hexagonal La$_2$O$_3$ (P-3m1, no. 164), complex of a Sr dopant on a La site and a Zr dopant on a La site | hybrid DFT (HSE06) | binding energy of the complex for $\mathrm{Sr_{La}}$′ + $\mathrm{Zr_{La}}^{•}$ -> ($\mathrm{Sr_{La}}$-$\mathrm{Zr_{La}}$)$^{×}$ (positive means attraction) 0.22 eV | binding energy of the complex for $\mathrm{Sr_{La}}$′ + $\mathrm{Zr_{La}}$′ -> ($\mathrm{Sr_{La}}$-$\mathrm{Zr_{La}}$)′′ (positive means attraction) -0.04 eV
α-quartz SiO$_2$, complex of an Al dopant on a Si site and a K interstitial | hybrid DFT (HSE06) | binding energy of the complex for $\mathrm{Al_{Si}}^{×}$ + $\mathrm{K_{i}}^{•}$ -> ($\mathrm{Al_{Si}}$-$\mathrm{K_{i}}$)$^{•}$ (positive means attraction) 0.51 eV | binding energy of the complex for $\mathrm{Al_{Si}}$′ + $\mathrm{K_{i}}^{•}$ -> ($\mathrm{Al_{Si}}$-$\mathrm{K_{i}}$)$^{×}$ (positive means attraction) 1.27 eV
ferroelectric orthorhombic HfO$_2$, complex of a Ti dopant on a Hf site and a Hf vacancy defect | DFT (r2SCAN) (remark: Ti_Hf–v_Hf(-6) may not be converged; Ti_Hf–v_Hf can rearrange into a lower defect; v_Hf(-4) may not be converged; v_Hf can rearrange into a lower defect) | binding energy of the complex for $\mathrm{Ti_{Hf}}$′′ + $\mathrm{Vac_{Hf}}$′′′′ -> ($\mathrm{Ti_{Hf}}$-$\mathrm{Vac_{Hf}}$)′′′′′′ (positive means attraction) -0.94 eV
InGaZnO4 (P2/m), Al on Ga's site next to a vacancy of O, an ordered alloy | hybrid DFT (HSE06) | binding energy of the complex for $\mathrm{Al_{Ga}}^{×}$ + $\mathrm{Vac_{O}}^{••}$ -> ($\mathrm{Al_{Ga}}$-$\mathrm{Vac_{O}}$)$^{••}$ (positive means attraction) 0.10 eV | binding energy of the complex for $\mathrm{Al_{Ga}}^{×}$ + $\mathrm{Vac_{O}}^{×}$ -> ($\mathrm{Al_{Ga}}$-$\mathrm{Vac_{O}}$)$^{×}$ (positive means attraction) 0.07 eV